CaAg2Al5 (No. 71) by r²SCAN → product of resistivity and electron mean free path along the least favourable axis 20.0 ×10⁻¹⁶ Ω m²
Zr2VZn (P4/mmm) by r²SCAN → product of resistivity and electron mean free path along the least favourable axis 41.7 ×10⁻¹⁶ Ω m²